Simulation summary

1. CoAg2Sn2 in P-6m2: PBEsol elastic modulus C33 202.4 GPa, elastic modulus C44 42.95 GPa, VRH Poisson's ratio 0.316, polycrystalline longitudinal elastic wave velocity vl 4.332 km/s, transverse wave speed cT in a polycrystalline solid 2.246 km/s, ΘD (elastic) 284.0 K
2. La1 Nb1 O8 Si2 in I4̄m2: PBE elastic modulus C33 410.0 GPa, elastic modulus C44 46.05 GPa
3. Br3 Cs1 I3 Mg2 Rb1 in P6̄m2: BLYP+D3 elastic modulus C33 49.01 GPa, elastic modulus C44 6.08 GPa, max. Γ phonon freq. (computed cell) 286.6 1/cm, VRH Poisson's ratio 0.290, polycrystalline longitudinal elastic wave velocity vl 2.932 km/s, transverse wave speed cT in a polycrystalline solid 1.595 km/s
4. Ag1 As2 Co1 Sr1 in P4/nmm: PBE elastic modulus C33 130.0 GPa, elastic modulus C44 45.26 GPa
5. Al4 As4 Ga1 Sb1 in R3m: PBE elastic modulus C33 125.8 GPa, elastic modulus C44 32.29 GPa
6. C1 N2 Nb3 in P6̄m2: PBE elastic modulus C33 761.3 GPa, elastic modulus C44 156.7 GPa
7. Ga4C3 in R-3m: PBEsol elastic modulus C33 259.2 GPa, elastic modulus C44 90.60 GPa, VRH Poisson's ratio 0.217, polycrystalline longitudinal elastic wave velocity vl 6.832 km/s, transverse wave speed cT in a polycrystalline solid 4.107 km/s, ΘD (elastic) 586.6 K
8. Ti3Ta3Ru4Cu2 in P-3m1: PBE elastic modulus C33 324.8 GPa, elastic modulus C44 55.97 GPa, VRH Poisson's ratio 0.354, polycrystalline longitudinal elastic wave velocity vl 5.184 km/s, transverse wave speed cT in a polycrystalline solid 2.464 km/s, ΘD (elastic) 333.2 K
9. ordered Hf₀.₅Ti₀.₅N in P4/nmm: PBE elastic modulus C33 513.9 GPa, elastic modulus C44 131.1 GPa, VRH Poisson's ratio 0.239, polycrystalline longitudinal elastic wave velocity vl 6.962 km/s, transverse wave speed cT in a polycrystalline solid 4.080 km/s, ΘD (elastic) 609.5 K
10. Br3 P1 Sc2 in P4/mmm: PBE elastic modulus C33 157.4 GPa, elastic modulus C44 17.37 GPa
11. HfZrNbN3 in P3m1: PBEsol elastic modulus C33 451.7 GPa, elastic modulus C44 220.8 GPa, VRH Poisson's ratio 0.259, polycrystalline longitudinal elastic wave velocity vl 7.182 km/s, transverse wave speed cT in a polycrystalline solid 4.096 km/s, ΘD (elastic) 605.3 K
12. As1 Ga3 P1 Sb1 in P3m1: LDA elastic modulus C33 146.5 GPa, elastic modulus C44 36.75 GPa, VRH Poisson's ratio 0.256, estimated Vickers hardness (empirical correlation) 6.189 GPa, polycrystalline longitudinal elastic wave velocity vl 4.885 km/s, transverse wave speed cT in a polycrystalline solid 2.798 km/s